First-principles data

According to r²SCAN, Be6TeO5 (P31m, trigonal) has a theoretical density of 3.988 g/cc, a mean nearest-neighbour distance of 1.735 Å, a unit cell dimension a of 5.221 Å, a unit cell dimension c of 4.615 Å, a mean separation ⟨d⟩ between oxygen and its 4 closest neighbors of 1.747 Å and a mean separation ⟨d⟩ between tellurium and its 4 closest neighbors of 2.356 Å.